Calculated properties

Within r2SCAN + spin-orbit coupling, Na₂ThGeS₄ (space group P2/m, monoclinic) is found to have a valence-band spin splitting of 0.00 meV, a valence-band spin-splitting coefficient α of 0.00 eV Å, a conduction-band spin splitting of 0.00 meV and a conduction-band spin-splitting constant α of 0.00 eV Å.
CaAg₂SiF₈ (space group P2/m, monoclinic) was studied in r2SCAN + spin-orbit coupling, where its valence-band spin splitting equals 0.00 meV, its valence-band spin-splitting coefficient α equals 0.00 eV Å, its conduction-band spin splitting equals 0.00 meV and its conduction-band spin-splitting constant α equals 0.00 eV Å.
C13H15N3O2 (space group P-1) was studied in r2SCAN + spin-orbit coupling, where its valence-band spin splitting equals 0.00 meV, its valence-band spin-splitting coefficient α equals 0.00 eV Å, its conduction-band spin splitting equals 0.00 meV and its conduction-band spin-splitting constant α equals 0.00 eV Å.
Within r2SCAN + spin-orbit coupling, Rb₆Si₂O₇ (space group P2₁/c, monoclinic) is found to have a valence-band spin splitting of 0.00 meV, a valence-band spin-splitting coefficient α of 0.00 eV Å, a conduction-band spin splitting of 0.00 meV and a conduction-band spin-splitting constant α of 0.00 eV Å.
Within r2SCAN + spin-orbit coupling, TlSr₂NbO₆ (space group P2₁/c, monoclinic) is found to have a valence-band spin splitting of 0.00 meV, a valence-band spin-splitting coefficient α of 0.00 eV Å, a conduction-band spin splitting of 0.00 meV and a conduction-band spin-splitting constant α of 0.00 eV Å.
Within r2SCAN + spin-orbit coupling, RbHg₂GaF₈ (space group P1̄, triclinic) is found to have a valence-band spin splitting of 0.00 meV, a valence-band spin-splitting coefficient α of 0.00 eV Å, a conduction-band spin splitting of 0.00 meV and a conduction-band spin-splitting constant α of 0.00 eV Å.
Within r2SCAN + spin-orbit coupling, Ba₂ZnSbP (space group P2₁/m, monoclinic) is found to have a valence-band spin splitting of 0.00 meV, a valence-band spin-splitting coefficient α of 0.00 eV Å, a conduction-band spin splitting of 0.00 meV and a conduction-band spin-splitting constant α of 0.00 eV Å.
Within r2SCAN + spin-orbit coupling, Pb3Te2Cl2 (space group C2/m) is found to have a valence-band spin splitting of 0.00 meV, a valence-band spin-splitting coefficient α of 0.00 eV Å, a conduction-band spin splitting of 0.00 meV and a conduction-band spin-splitting constant α of 0.00 eV Å.